Simulation summary

Pd$_8$Al (I4/mmm, #139) by hybrid DFT (HSE06) => calculated band-gap energy 0.00 eV
(010) BaN$_3$Cl surface (P2$_1$/m, #11), t$_{film}$ = 8.9 Å by PET-MAD-S 1.6 (machine-learned potential) => γ$_{surf}$ 0.37 J/m^2
CrRh2 (I4/mmm) by DFT (PBEsol) => bulk modulus B$_0$ 288 GPa
(10$\bar{1}$0) Sc$_4$AgCu$_2$Ga surface (R$\bar{3}$m, #166), t$_{film}$ = 4.0 Å by hybrid DFT (HSE06) => density of states N(E) averaged over approximately E$_F$ ± 0.2 eV 0.685 states/eV per atom
(11$\bar{2}$0) GeHfO$_3$ surface (R3m, #160), t$_{film}$ = 11.5 Å by sX-LDA => ionization energy 6.12 eV
(010) La$_2$FeCoCGe$_2$ surface (Cm, #8), t$_{film}$ = 4.0 Å by DFT (r2SCAN) (remark: doubtful) => magnetization M 0.14 μB per atom
(100) ordered In$_{0.2}$Ga$_{0.8}$Sb surface (Imm2, #44), t$_{film}$ = 8.8 Å by DFT (r2SCAN) => CBM depth below vacuum 3.94 eV
KSmF4 (Pnma), (001) surface, 15.3 Å film by DFT (PBEsol) (remark: doubtful: the run may have ended in a false, metastable or unconverged electronic or spin state) => γ$_{surf}$ 0.39 J/m^2
ZrNi$_2$Si$_2$ (I4/mmm, #139), Mo incorporated on the Zr sublattice (MoZr), sublattice concentration 1/5 by DFT (LDA) => density of states N(E) averaged over approximately E$_F$ ± 0.4 eV 0.586 states/eV per atom
ZrIn$_2$ (I4$_1$/amd, #141) by MVS => calculated band-gap energy 0.00 eV
(110) MoRhPt surface (I4mm, #107), t$_{film}$ = 3.9 Å by DFT (PBEsol) => density of states N(E) averaged over approximately E$_F$ ± 0.2 eV 1.161 states/eV per atom
Al$_2$B$_2$N$_3$As (Cm, #8) by hybrid DFT (HSE06) => calculated band-gap energy 0.00 eV